hybrid DFT (HSE06) gives interstitial carbon near the 4H-SiC(11-20)/SiO2 interface (0.7 Å into the 4H-SiC from interface 2, bonded to 1 C + 3 Si at charge +2, bonded to 1 C + 3 Si at charge -2) (remark: one site in one model; the defect moves or rebonds away from this site; this method missed its lab check) an isotropic C-13 HFC of the atom with the most spin, q = -1 of 115.2 MHz.